Calculated properties

At the DFT-r2SCAN level, NpSn2Ge in P4/mmm shows a magnetic moment per atom of 0.00 Bohr magnetons per atom.
At the DFT-r2SCAN level, CsCl-type LuPd in Pm-3m shows a magnetic moment per atom of 0.00 Bohr magnetons per atom.
At the r2SCAN+U level, LiMn2O4 in P2/m shows a magnetic moment per atom of 0.00 Bohr magnetons per atom.
At the DFT-r2SCAN level, sanmartinite (zinc tungsten oxide) shows a magnetic moment per atom of 0.00 Bohr magnetons per atom.